First-principles data

Calculations on trigonal LaMgNi2P2 (P-3m1, no. 164) with LDA yield a mean density of states in a window of roughly ±0.2 eV centred on E_F of 0.461 states/eV per atom.
Calculations on tetragonal Co2PdPt5 (I4/mmm, no. 139) (uniaxially strained by +1.2% along [001]) with r2SCAN+rVV10 yield a net magnetization of 0.77 Bohr magnetons per atom.
With PBEsol, we obtain for tetragonal FNaRb2Te (P4/mmm, no. 123) a volumetric mass density of 3.855 g cm⁻³, an average nearest-neighbor distance ⟨d_NN⟩ of 2.821 angstrom, a unit cell dimension a of 5.412 angstrom, a lattice parameter c of 5.008 angstrom and an average Na-site bond length (2 nearest neighbors) of 2.504 angstrom.
With SOGGA, we obtain for trigonal ErIn2N6Sc3 (P3m1, no. 156) (remark: doubtful: the cell isn't fully relaxed) an E_form of -1.24 eV/atom.
Calculations on Ir2NiGa (P4/mmm) with r2SCAN yield a Debye temperature from elastic constants of 349.2 K.
With PET-MAD-S 1.6 (machine-learned potential), we obtain for tetragonal Cl4Fr2Sn (I4/mmm, no. 139) a stiffness matrix element C44 of 7.46 GPa, a Poisson's ratio (Voigt–Reuss–Hill average) of 0.275, a polycrystalline longitudinal sound velocity of 2.763 km s⁻¹, a polycrystalline transverse sound velocity of 1.538 km s⁻¹ and a Debye temperature from elastic constants of 151.2 K.
Calculations on trigonal MgO (P3m1, no. 156) (at the lattice parameters of ZnO) with LDA yield a theoretical smallest valence-to-conduction band gap at the same k-point of 3.340 eV. In the lab, unstrained MgO (Fm-3m) shows a band gap of 7.8 eV (direct).
Calculations on tetragonal LaPRh2Si2 (I4/mmm, no. 139) with r2SCAN+SOC yield a mean density of states in a window of roughly ±0.2 eV centred on E_F of 0.430 states/eV per atom.